- B1 magnesium oxide, point defect Cd<sub>Mg</sub>, neutral, 1e20 defects/cm³: PBEsol (partly with r²SCAN force constants) + T-matrix and Boltzmann transport (remark: the same calculation in r2SCAN missed its lab check) LTC at 300 K with the defect modelled solely by its mass difference ΔM 44.1 W m⁻¹ K⁻¹, κ<sub>lat</sub> at 300 K with the defect modeled as a pure force-constant perturbation 48.6 W m⁻¹ K⁻¹
- 4H-silicon carbide, point defect Na<sub>Si</sub>, 4H polytype, quasi-cubic (k) Si site, charge -3, no free-carrier scattering, averaged over directions: r²SCAN + T-matrix and Boltzmann transport (remark: this method missed its lab check on dopants that give free carriers; the defect's scattering is probably a little low) phonon thermal conductivity at 300 K and a defect density of 1 × 10¹⁷ cm⁻³ 428 W m⁻¹ K⁻¹, κ<sub>L</sub> at 300 K with 1 × 10¹⁸ defects/cm³ 420 W m⁻¹ K⁻¹, lattice thermal conductivity at 300 K for a defect concentration of 1 × 10¹⁹ cm⁻³ 366 W m⁻¹ K⁻¹, lattice thermal conductivity at 300 K for a defect concentration of 1 × 10²⁰ cm⁻³ 224 W m⁻¹ K⁻¹, lattice part of the thermal conductivity at 300 K with 1 × 10²¹ defects per cm³ 99.2 W m⁻¹ K⁻¹
- α-Al2O3 (R-3c), Sb on Al's site, charge -2, Sb relaxed off the site, no free-carrier scattering, 1e20 defects/cm³: r²SCAN + T-matrix and Boltzmann transport (remark: this method missed its lab check on dopants that give free carriers; the defect's scattering is probably a little low; may not be converged in the phonon mesh; the change in the bonds probably reaches beyond the atoms calculated) phonon thermal conductivity normal to the c-axis at 300 K 23.5 W m⁻¹ K⁻¹, lattice thermal conductivity along the c axis at 300 K 24.0 W m⁻¹ K⁻¹
- wurtzite gallium nitride, point defect O<sub>i</sub>, charge +1, 1 unpaired electron, no free-carrier scattering, 1e20 defects/cm³, averaged over directions: PBEsol (partly with r²SCAN force constants) + T-matrix and Boltzmann transport (remark: the same calculation in r2SCAN missed its lab check on dopants that give free carriers; the defect's scattering is probably a little low; leaves out scattering by the defect's spin or reorientation; from a small supercell, whose images affect the defect strongly) lattice thermal conductivity at 300 K with a boundary scattering length of 20 nm 16.0 W m⁻¹ K⁻¹, lattice thermal conductivity at 300 K with a boundary scattering length of 100 nm 35.0 W m⁻¹ K⁻¹, lattice thermal conductivity at 300 K with a boundary scattering length of 1000 nm 67.1 W m⁻¹ K⁻¹
- monoclinic zirconia, point defect Sb<sub>Zr</sub>, charge +1, no free-carrier scattering, 1e20 defects/cm³, averaged over directions: HSE06 (partly with r²SCAN force constants) + T-matrix and Boltzmann transport (remark: the same calculation in r2SCAN missed its lab check on dopants that give free carriers; the host's anharmonic force constants fit less well than usual) LTC at 300 K with the defect modelled solely by its mass difference ΔM 11.0 W m⁻¹ K⁻¹
- cubic diamond (carbon), point defect N<sub>i</sub>, charge -1, no free-carrier scattering: HSE06 (partly with r²SCAN force constants) + T-matrix and Boltzmann transport (remark: the same calculation in r2SCAN missed its lab check on dopants that give free carriers; from a small supercell, whose images affect the defect strongly) phonon thermal conductivity at 300 K and a defect density of 1 × 10¹⁷ cm⁻³ 2610 W m⁻¹ K⁻¹, κ<sub>L</sub> at 300 K with 1 × 10¹⁸ defects/cm³ 2520 W m⁻¹ K⁻¹, lattice thermal conductivity at 300 K for a defect concentration of 1 × 10¹⁹ cm⁻³ 1990 W m⁻¹ K⁻¹, lattice thermal conductivity at 300 K for a defect concentration of 1 × 10²⁰ cm⁻³ 1000 W m⁻¹ K⁻¹, lattice part of the thermal conductivity at 300 K with 1 × 10²¹ defects per cm³ 443 W m⁻¹ K⁻¹
- zinc blende indium arsenide, point defect Te<sub>As</sub>, charge +1, no free-carrier scattering, 1e20 defects/cm³: r²SCAN + T-matrix and Boltzmann transport (remark: this method missed its lab check on dopants that give free carriers; the defect's scattering is probably a little low; the host's gap nearly or wholly closes in this functional) lattice thermal conductivity at 300 K with a boundary scattering length of 20 nm 2.97 W m⁻¹ K⁻¹, lattice thermal conductivity at 300 K with a boundary scattering length of 100 nm 6.15 W m⁻¹ K⁻¹, lattice thermal conductivity at 300 K with a boundary scattering length of 1000 nm 11.7 W m⁻¹ K⁻¹
- wurtzite beryllium oxide, point defect Cr<sub>Be</sub>, charge -1, 5 unpaired electrons, no free-carrier scattering, 1e20 defects/cm³, averaged over directions: HSE06 (partly with r²SCAN force constants) + T-matrix and Boltzmann transport (remark: the same calculation in r2SCAN missed its lab check on dopants that give free carriers; the defect's scattering is probably a little low; leaves out scattering by the defect's spin or reorientation) κ<sub>lat</sub> at 300 K with the defect modeled as a pure force-constant perturbation 177 W m⁻¹ K⁻¹
- zinc blende Ge<sub>0.5</sub>Si<sub>0.5</sub> (#216), point defect Ni<sub>Ge</sub>, ordered model, neutral: r²SCAN + T-matrix and Boltzmann transport (remark: this method missed its lab check; rough, as it's largely extrapolated to long waves; rough, as its electronic state depends on the k-points; the real, disordered material conducts heat much less well) lattice part of the thermal conductivity at 300 K with 1 × 10²¹ defects per cm³ 6.09 W m⁻¹ K⁻¹
- wurtzite zinc oxide, point defect As<sub>O</sub>, neutral, 1 unpaired electron, averaged over directions: PBEsol (partly with r²SCAN force constants) + T-matrix and Boltzmann transport (remark: the same calculation in r2SCAN missed its lab check; leaves out scattering by the defect's spin or reorientation; sensitive to a small gap between the defect's levels) phonon thermal conductivity at 300 K and a defect density of 1 × 10¹⁷ cm⁻³ 46.3 W m⁻¹ K⁻¹, κ<sub>L</sub> at 300 K with 1 × 10¹⁸ defects/cm³ 45.2 W m⁻¹ K⁻¹, lattice thermal conductivity at 300 K for a defect concentration of 1 × 10¹⁹ cm⁻³ 38.8 W m⁻¹ K⁻¹, lattice thermal conductivity at 300 K for a defect concentration of 1 × 10²⁰ cm⁻³ 23.3 W m⁻¹ K⁻¹, lattice part of the thermal conductivity at 300 K with 1 × 10²¹ defects per cm³ 8.48 W m⁻¹ K⁻¹
- beta-silicon nitride, point defect Ca<sub>Si</sub>, charge -2, no free-carrier scattering, 1e20 defects/cm³, averaged over directions: r²SCAN + T-matrix and Boltzmann transport (remark: this method missed its lab check on dopants that give free carriers; the defect's scattering is probably a little low; this method makes the pure crystal's conductivity far too high) κ<sub>lat</sub> at 300 K with the defect modeled as a pure force-constant perturbation 58.3 W m⁻¹ K⁻¹
- indium gallium zinc oxide (#160), point defect F<sub>i</sub>, ordered model, charge -1, no free-carrier scattering, 1e20 defects/cm³: r²SCAN + T-matrix and Boltzmann transport (remark: this method missed its lab check on dopants that give free carriers; the defect's scattering is probably a little low; the real, disordered material conducts heat much less well) phonon thermal conductivity normal to the c-axis at 300 K 22.6 W m⁻¹ K⁻¹, lattice thermal conductivity along the c axis at 300 K 17.6 W m⁻¹ K⁻¹
- zinc-blende InP (F-43m), Au on In's site, charge -2, no free-carrier scattering, 1e20 defects/cm³: PBEsol (partly with r²SCAN force constants) + T-matrix and Boltzmann transport (remark: the same calculation in r2SCAN missed its lab check on dopants that give free carriers; the defect's scattering is probably a little low) κ<sub>lat</sub> at 300 K with the defect modeled as a pure force-constant perturbation 25.5 W m⁻¹ K⁻¹
- α-gallium oxide, point defect P<sub>O</sub>, charge -1, no free-carrier scattering, 1e20 defects/cm³, averaged over directions: r²SCAN + T-matrix and Boltzmann transport (remark: this method missed its lab check on dopants that give free carriers) LTC at 300 K with the defect modelled solely by its mass difference ΔM 16.3 W m⁻¹ K⁻¹
- wurtzite aluminum nitride (#186), point defect Cd<sub>Al</sub>, charge -1, no free-carrier scattering, averaged over directions: r²SCAN + T-matrix and Boltzmann transport (remark: this method missed its lab check on dopants that give free carriers; the defect's scattering is probably a little low) phonon thermal conductivity at 300 K and a defect density of 1 × 10¹⁷ cm⁻³ 342 W m⁻¹ K⁻¹, κ<sub>L</sub> at 300 K with 1 × 10¹⁸ defects/cm³ 325 W m⁻¹ K⁻¹, lattice thermal conductivity at 300 K for a defect concentration of 1 × 10¹⁹ cm⁻³ 262 W m⁻¹ K⁻¹, lattice thermal conductivity at 300 K for a defect concentration of 1 × 10²⁰ cm⁻³ 132 W m⁻¹ K⁻¹, lattice part of the thermal conductivity at 300 K with 1 × 10²¹ defects per cm³ 38.6 W m⁻¹ K⁻¹
- bixbyite indium oxide, oxygen vacancies, neutral, 1e20 defects/cm³: HSE06 (partly with r²SCAN force constants) + T-matrix and Boltzmann transport (remark: the same calculation in r2SCAN missed its lab check; a lower structure may have been missed; this charge state may not be the stable one) lattice thermal conductivity at 300 K with a boundary scattering length of 20 nm 3.26 W m⁻¹ K⁻¹, lattice thermal conductivity at 300 K with a boundary scattering length of 100 nm 4.79 W m⁻¹ K⁻¹, lattice thermal conductivity at 300 K with a boundary scattering length of 1000 nm 7.53 W m⁻¹ K⁻¹
- ZB gallium arsenide, point defect W<sub>i</sub>, neutral: r²SCAN + T-matrix and Boltzmann transport (remark: this method missed its lab check) phonon thermal conductivity at 300 K and a defect density of 1 × 10¹⁷ cm⁻³ 42.4 W m⁻¹ K⁻¹, κ<sub>L</sub> at 300 K with 1 × 10¹⁸ defects/cm³ 41.3 W m⁻¹ K⁻¹, lattice thermal conductivity at 300 K for a defect concentration of 1 × 10¹⁹ cm⁻³ 34.1 W m⁻¹ K⁻¹, lattice thermal conductivity at 300 K for a defect concentration of 1 × 10²⁰ cm⁻³ 17.6 W m⁻¹ K⁻¹, lattice part of the thermal conductivity at 300 K with 1 × 10²¹ defects per cm³ 6.47 W m⁻¹ K⁻¹
- zinc blende boron arsenide, point defect P<sub>B</sub>, charge +2, no free-carrier scattering, 1e20 defects/cm³: HSE06 (partly with r²SCAN force constants) + T-matrix and Boltzmann transport (remark: the same calculation in r2SCAN missed its lab check on dopants that give free carriers; from a small supercell, whose images affect the defect strongly) LTC at 300 K with the defect modelled solely by its mass difference ΔM 807 W m⁻¹ K⁻¹, κ<sub>lat</sub> at 300 K with the defect modeled as a pure force-constant perturbation 343 W m⁻¹ K⁻¹
- silicon-I, point defect Zn<sub>Si</sub>, neutral, 2 unpaired electrons, 1e20 defects/cm³: r²SCAN + T-matrix and Boltzmann transport (remark: this method missed its lab check; leaves out scattering by the defect's spin or reorientation; rough, as its electronic state depends on the k-points; sensitive to a small gap between the defect's levels) lattice thermal conductivity at 300 K with a boundary scattering length of 20 nm 12.3 W m⁻¹ K⁻¹, lattice thermal conductivity at 300 K with a boundary scattering length of 100 nm 22.0 W m⁻¹ K⁻¹, lattice thermal conductivity at 300 K with a boundary scattering length of 1000 nm 34.1 W m⁻¹ K⁻¹
- monoclinic hafnium oxide (#14), vanadium-on-Hf substitution, charge +1, no free-carrier scattering, 1e20 defects/cm³, averaged over directions: r²SCAN + T-matrix and Boltzmann transport (remark: this method missed its lab check on dopants that give free carriers; the defect's scattering is probably a little low; the host's anharmonic force constants fit less well than usual) lattice thermal conductivity at 300 K with a boundary scattering length of 20 nm 4.73 W m⁻¹ K⁻¹, lattice thermal conductivity at 300 K with a boundary scattering length of 100 nm 7.03 W m⁻¹ K⁻¹, lattice thermal conductivity at 300 K with a boundary scattering length of 1000 nm 9.62 W m⁻¹ K⁻¹
- cubic zinc selenide, point defect Be<sub>Zn</sub>, neutral, 1e20 defects/cm³: HSE06 (partly with r²SCAN force constants) + T-matrix and Boltzmann transport (remark: the same calculation in r2SCAN missed its lab check; a lower structure may have been missed; this charge state may not be the stable one) lattice thermal conductivity at 300 K with a boundary scattering length of 20 nm 3.71 W m⁻¹ K⁻¹, lattice thermal conductivity at 300 K with a boundary scattering length of 100 nm 7.10 W m⁻¹ K⁻¹, lattice thermal conductivity at 300 K with a boundary scattering length of 1000 nm 11.7 W m⁻¹ K⁻¹
- BN (F-43m), Mo on B's site, charge +1, 2 unpaired electrons, no free-carrier scattering: HSE06 (partly with r²SCAN force constants) + T-matrix and Boltzmann transport (remark: the same calculation in r2SCAN missed its lab check on dopants that give free carriers; the defect's scattering is probably a little low; leaves out scattering by the defect's spin or reorientation; from a small supercell, whose images affect the defect strongly) phonon thermal conductivity at 300 K and a defect density of 1 × 10¹⁷ cm⁻³ 899 W m⁻¹ K⁻¹, κ<sub>L</sub> at 300 K with 1 × 10¹⁸ defects/cm³ 865 W m⁻¹ K⁻¹, lattice thermal conductivity at 300 K for a defect concentration of 1 × 10¹⁹ cm⁻³ 713 W m⁻¹ K⁻¹, lattice thermal conductivity at 300 K for a defect concentration of 1 × 10²⁰ cm⁻³ 335 W m⁻¹ K⁻¹, lattice part of the thermal conductivity at 300 K with 1 × 10²¹ defects per cm³ 82.6 W m⁻¹ K⁻¹
- tetragonal germanium dioxide, point defect C<sub>O</sub>, neutral, 1e20 defects/cm³: HSE06 (partly with r²SCAN force constants) + T-matrix and Boltzmann transport (remark: the same calculation in r2SCAN missed its lab check; the change in the bonds probably reaches beyond the atoms calculated) phonon thermal conductivity normal to the c-axis at 300 K 37.9 W m⁻¹ K⁻¹, lattice thermal conductivity along the c axis at 300 K 61.8 W m⁻¹ K⁻¹
- diamond-cubic germanium, point defect Cu<sub>Ge</sub>, charge -3, no free-carrier scattering, 1e20 defects/cm³: PBEsol (partly with r²SCAN force constants) + T-matrix and Boltzmann transport (remark: the same calculation in r2SCAN missed its lab check on dopants that give free carriers; from a small supercell, whose images affect the defect strongly; the host's gap nearly or wholly closes in this functional; sensitive to a small gap between the defect's levels) lattice thermal conductivity at 300 K with a boundary scattering length of 20 nm 5.72 W m⁻¹ K⁻¹, lattice thermal conductivity at 300 K with a boundary scattering length of 100 nm 10.6 W m⁻¹ K⁻¹, lattice thermal conductivity at 300 K with a boundary scattering length of 1000 nm 17.8 W m⁻¹ K⁻¹